Calculated properties

## cubic magnesium aluminum oxide MgAl3O (space group Pm-3m)
HSE06 results
volume per atom: 16.1 Å3/atom